First-principles data

r2SCAN run on calcium indium oxide (CaIn2O4) in Fd-3m, #227 finished: cell volume per atom = 14.3 A^3/atom